DFT results

[r²SCAN] cubic gallium monoarsenide, complex formed by an As monovacancy and a B atom occupying a Ga lattice site, charge state +1, Cs symmetry: mean B–As distance over 3 neighbors of the defect B atom in a 64-site cell with one k-point = 2.057 Å, net μ_spin = 0 μ_B